Simulation summary

Within RPBE on rescaled r2SCAN geometries, an additional O atom in a-Cu50Ta50 (one amorphous cell, energetically most favourable site, Ta 2.08 Å, Ta 2.16 Å, Ta 2.20 Å, Ta 2.20 Å, Ta 2.21 Å nearby, zero-point energy excluded) (remark: not checked against measurements; the glass itself settled at a site, which makes this unsure; a most stable site has a host atom moved to another place, and a lower one may have been missed; a learned potential made the glass) is found to have a ΔE_sol per atom from triplet O2(g) at the lowest-energy site of -3.57 eV.

Within RPBE on rescaled r2SCAN geometries, an additional He atom in a-Ta2N (mean over sampled cells, zero-point vibrations neglected) (remark: not checked against measurements; a cell of the glass isn't fully settled; a most stable site has a host atom moved to another place, and a lower one may have been missed; a learned potential made the glass) is found to have a dissolution energy at the most stable site per atom, from He gas of 1.36 eV.